Computed values

β-silicon nitride, initial structure: P63/m / PBE / energy relative to the P31c structure: -0.24 meV/atom